crystal & symmetry & system & functional & remark & result \\
\hline
gaseous Ru(MeCp) & - & name: (methylcyclopentadienyl)ruthenium & PBE0-D3(BJ)//ωB97X-D3(BJ) & not checked against measurements; a ground state's spin is unsure & adiabatic electron affinity 0.50 eV; anion vertical detachment energy 0.48 eV \\
In-Ga-Zn oxide (amorphous, 2:1:1 metal atomic ratio) & - & In atom (bonded to 6 O; 3.67 Å from the defect) at an O vacancy holding one H (charge -1; as H on metal; the missing O was bonded to 2 In and 2 Zn; nearest metals Zn at 1.5 Å, In at 2.1 Å, In at 2.2 Å, Zn at 2.4 Å and In at 3.4 Å) & r2SCAN & such values missed their lab check, which had only other elements; a learned potential made the glass; it may ionize in a larger cell; metals trap two of the electrons, and in HSE06 such forms are almost never as stable as charge +1; the sign means little, as η is near 1 & quadrupole coupling C_Q of ¹¹⁵In 179 MHz; field-gradient asymmetry η 0.93 \\
cubic diamond (C) & - & Ca substitutional (CaC), defects of charge -2 at 1 × 10²⁰ cm⁻³, no scattering by free electrons or holes & r²SCAN + T-matrix and Boltzmann transport & this method missed its lab check on dopants that give free carriers & reduction of the lattice thermal conductivity at 300 K 80 %; added thermal resistivity at 300 K 1.7 m K/kW \\
bare Ru(0001) vs. a-SiO$_2$ (4.1 OH/nm²) & - & initial uptake of bis(2,4-dimethylpentadienyl)ruthenium after the inhibitor acetylacetone (enol) (100 Pa; a layer with a one-molecule gap in each cell wherever it stays), precursor supplied at 10 Pa & transition-state theory on rev-vdW-DF2//r²SCAN+rVV10 (no better than guessing on published processes) & this method missed its lab check on sticking probabilities; first steps on ideal surfaces, not a film's selectivity; one patch of a glass that a learned potential made; the slab has a lower form; this approach missed its lab check on selectivity; uptake on Ru(0001) may be too high; uptake on SiO2 is rough & log10 of the uptake rate on Ru(0001) over that on SiO2 (150 °C) 6.2; log10 of the uptake rate on Ru(0001) over that on SiO2 (250 °C) 4.4; log10 of the uptake rate on Ru(0001) over that on SiO2 (350 °C) 3.5 \\
W & Im-3m & off-center F on W's site & r²SCAN + defect scattering theory & spin-orbit coupling would change it & residual resistivity in the dilute limit 16.8 μΩ cm per at.% \\
interstitial H in amorphous In-Ga-Zn-O with an In:Ga:Zn atomic ratio of 1:4:1 & - & 174-atom cell, configuration 3 & HSE06 (relaxed in HSE06) + transition-state theory with r²SCAN prefactors & a learned potential made the glass; the activation energy is too high, to judge by measurements & activation energy of the defect's diffusivity (charge +1, 100 to 400 °C) 1.31 eV; log10 of the diffusivity's Arrhenius prefactor in cm²/s (charge +1, 100 to 400 °C) -1.8 \\
GaN (P63mc) with Te on 1.39% of the N sites (6.1×10²⁰ cm⁻³) & - & periodic array of neutral dopants, at the undoped r2SCAN lattice, no spin-orbit coupling & r2SCAN & not checked against measurements & band velocity relative to the undoped band's (corrected for the array's band folding, at the Fermi surface) 0.99; spectral weight kept by the unfolded band (at the Fermi surface) 94 %; share of the band on Te (at the Fermi surface) 0.5 %; share of the band on the replaced atom before doping (at the Fermi surface) 0.9 % \\
bare Cu(111) & - & reaction TaCl5 → TaCl4* + Cl* at a full inhibitor layer of butanethiol (bound by BuSH → C4H9S* + ½ H2; 6.1 per nm²), less one molecule per cell,, 1.48 nm² cell, gas at 10 Pa & transition-state theory on r²SCAN+rVV10 & not checked against measurements; the product can fall back, so it assumes a further step that takes 1 s; with estimated vibrations & log10 of the net rate per site in s⁻¹, ignoring competing reactions (250 °C) -15.2; log10 of the net rate per site in s⁻¹, ignoring competing reactions (400 °C) -14.6; log10 of the net rate per site in s⁻¹, ignoring competing reactions (550 °C) -14.3 \\
ligand-loss step on Al/Rh-terminated RhAl(110) (Rh(CH$_3$NC(CH$_3$)NCH$_2$)(CO)$_2$* → Rh(CO)$_2$* + CH$_3$NC(CH$_3$)NCH$_2$*) & - & - & harmonic transition-state theory on optB88-vdW//rev-vdW-DF2 & the same calculation in rev-vdW-DF2 missed its lab check on barriers & log10 of the forward rate constant in s⁻¹ (200 °C) 10.3; log10 of the forward rate constant in s⁻¹ (300 °C) 10.7; log10 of the forward rate constant in s⁻¹ (400 °C) 11.0; log10 of the backward rate constant in s⁻¹ (300 °C, per site at unit coverages) 4.2 \\
monoclinic HfO$_2$ & P2$_1$/c, monoclinic & Mg on the Hf site (MgHf), net charge -2 e & HSE06 & - & distance from Mg to O (the 4th nearest O) 2.18 Å; stretching force constant between Mg and O (the 4th nearest O) -0.2 eV/Å²; distance from Mg to O (the 5th nearest O) 2.25 Å; stretching force constant between Mg and O (the 5th nearest O) -1.2 eV/Å²; distance from Mg to O (the 6th nearest O) 2.26 Å; stretching force constant between Mg and O (the 6th nearest O) -0.9 eV/Å² \\
amorphous InGaZnO4 with 6.9 OH per nm² & - & surface O atom (bonded to H and Ga, and to Si of the adsorbate; donating an H bond to O; 0.2 Å above the adsorbate-free surface's top heavy atom) beside intact adsorbed trisilylamine, coverage 0.86 per nm² & r²SCAN+rVV10 & one small patch, and a learned potential made the glass; the surface is metastable, as it has a lower form; at best metastable, as a reacted form is lower & bond length O-H 0.99 Å; bond length O-Ga 1.82 Å; bond length O-Si (to the adsorbate) 2.00 Å; hydrogen-bond length from H to its acceptor (donated to O) 1.77 Å \\
gaseous GeH(OH) & - & name: hydrido(hydroxo)germanium & ωB97X-D3(BJ) & - & harmonic wavenumber (mode 1 of 6 in ascending order) 636 cm-1; harmonic wavenumber (mode 2 of 6 in ascending order) 695 cm-1; harmonic wavenumber (mode 3 of 6 in ascending order) 763 cm-1; harmonic wavenumber (mode 4 of 6 in ascending order) 948 cm-1; harmonic wavenumber (mode 5 of 6 in ascending order) 1950 cm-1; harmonic wavenumber (mode 6 of 6 in ascending order) 3882 cm-1 \\
loss of one H atom from adsorbed CH$_2$NHC to the Ni(111) surface, leaving CHNHC* and H* & - & - & rev-vdW-DF2 & - & C-H distance in the transition state (breaking bond) 1.69 Å; magnitude of the transition state's imaginary frequency (rigid slab) 837 cm-1; net Bader charge on the adsorbate in the transition state -0.60 e; zero-point correction to the forward barrier -0.18 eV \\
alpha-quartz SiO$_2$ & P3$_2$21, trigonal & interstitial Pt atom (Pt$_\text{i}$), charge +1, spin 1/2, about C2 symmetry, nucleus: Pt with 2 O at 2.05 Å, part of the defect and with the most spin & PBEsol on HSE06 geometries & transition-metal guests' couplings missed their lab check; much of the isotropic part may be the PAW potential's error; the orbital term is left out, and may be large & isotropic ¹⁹⁵Pt hyperfine coupling a 8052 MHz \\
appearance of H⁺ from gaseous AlH$_2$Br under electron impact (co-products: AlHBr + 2 e⁻) & - & - & CCSD(T)//ωB97X-D3(BJ) & not checked against measurements & thermochemical threshold energy at 0 K 17.15 eV \\
O3≡Si• dangling bond near the SiO$_2$/Si$_{0.75}$Ge$_{0.25}$(001) interface, with the Si$_{0.75}$Ge$_{0.25}$ pseudomorphically strained to Si & - & 3.6 Å into the amorphous SiO2 from interface 2, total charge 0, reaction: Si-F + H2O → Si-OH + HF & HISS + transition-state theory with a kT/h prefactor & one path at one site in one model; the products have a lower arrangement; not checked against measurements & log10 of the zero-point-corrected reverse rate per second (at 125 °C) 5.3; log10 of the zero-point-corrected reverse rate per second (at 400 °C) 8.7 \\
the gas-phase ligand exchange CrO2Cl2 + Si2H6 → CrH(O)2Cl + SiH3SiH2Cl & - & - & r²SCAN-D4//ωB97X-D3(BJ) & not checked against measurements & activation enthalpy at 298 K (from separated reactants, singlet path) 99.8 kJ/mol \\
S on the Si site at the Σ11 (113)[1$\bar{1}$0] symmetric tilt grain boundary in fluorite CoSi$_2$ & - & solute coverage of one atom per 0.94 nm² & r2SCAN & not checked against measurements; the host has moments that may be an artifact; the fracture surfaces are metastable & Rice-Wang change in the work of separation per solute atom (negative if embrittling) (solute at its most stable site on either fracture surface) -1.86 eV; change in the work of separation per area (solute at its most stable site on either fracture surface) -0.32 J/m²; free-surface segregation energy from a substitutional site in bulk CoSi2 (negative if bound) (solute at its most stable site on either fracture surface) -2.23 eV \\
hydroxyl-covered wurtzite-type ZnO(0001) bearing 5.6 bridge-bonded OH groups per square nanometer & - & N atom (in C6H18N3Zr; bonded to 2 C and Zr, and to Zn of the surface; one of 2 alike) of the adsorbed product of the step O-H* + Zr(NMe2)4 → O-Zr(NMe2)3* + HNMe2, coverage = 0.92/nm2 & r²SCAN on r²SCAN+rVV10 geometries & the slab has an unscreened polarization field; the product may have lower forms & Bader charge of N (ground state) -1.21 e; Bader charge of N (with the core hole, counting its charge) -1.19 e; adsorbate's gain of Bader electrons with the core hole (which overstates the charge transfer) 0.24; range of the initial-state N 1s shifts over the like atoms (highest less lowest) 0.30 eV \\
bare Mo(110) & - & MoO2Cl2 adsorbed on a full inhibitor layer of C6H6 (bound by C6H6 → C6H5* + ½ H2; 2.6 per nm²), less one molecule per cell,, 1.54 nm² cell, gas at 10 Pa & transition-state theory on rev-vdW-DF2//r²SCAN+rVV10 & not checked against measurements; with estimated vibrations & log10 of the equilibrium fractional coverage by the intact molecule, ignoring reactions (400 °C) 0.0 \\
H$_2$ on Si-terminated TaSi$_2$(10$\bar{1}$2) & - & - & rev-vdW-DF2 & - & H-H bond length within the adsorbate 0.75 Å \\
aqueous half-reaction [MoO2(H2O)4]²⁺ + e⁻ ⇌ [MoO(OH)2(H2O)3]⁺ & - & - & PBE0-D3(BJ)/SMD//B3LYP-D4 with 12 explicit outer waters & the method's mean absolute error on like measurements is 0.19 V & standard reduction potential vs SHE 0.41 V \\
polar orthorhombic (Pca21) ZrO2 with Y on 6.25% of the cation sites and Ta on 6.25% of the cation sites & - & stress-free, one quasi-random Zr28Y2Ta2O64 cell, uniform polarization reversal through the tetragonal structure & r²SCAN+rVV10 & - & volume per cation site (at the transition state) 34.14 Å³; calculated band gap (at the transition state) 4.31 eV \\
In-Ga-Zn oxide (amorphous, 2:1:2 metal atomic ratio) & - & O atom (neighbours Ga at 1.86 Å (which has 5 O), Ga at 1.91 Å (5 O), In at 2.15 Å (5 O)), non-defective cell, melt-quench realization 1, spectrum broadened by 1 eV, photon energies calibrated using the experimental ZnO peak & LAK with a full core hole on r²SCAN geometries & such values missed their lab check; a learned potential made the glass & onset of the O K-edge absorption (where the cross-section reaches 0.25 Mb) 532.21 eV; centroid of the O K-edge absorption (over 528 to 548 eV) 538.95 eV; peak energy of the O K-edge absorption (1st of 3 peaks) 534.6 eV; peak energy of the O K-edge absorption (2nd of 3 peaks) 538.1 eV; peak energy of the O K-edge absorption (3rd of 3 peaks) 541.8 eV \\